| compound | case | method | remark | areal density of O-H bonds [per nm²] | shortest length of O-H bonds [Å] | mean length of O-H bonds [Å] |
|---|---|---|---|---|---|---|
| short-circuited TiN(111)/Hf₀.₅Zr₀.₅O₂(001)/TiN(111) capacitor with a polar Pca2_1 film and N-terminated electrodes | 8 cation planes thick, ordered alloy, rock-salt TiN strained to fit the film, abrupt single-domain model, polarization counted from cubic fluorite, with 1/2 O added and 1/2 H added for each outermost cation at its top interface, polarized away from the top interface, at the interface that the polarization points away from | r2SCAN+rVV10 | not checked against measurements; an electrode reconstructed; the film reconstructed here | 1.3 | 0.98 | 0.98 |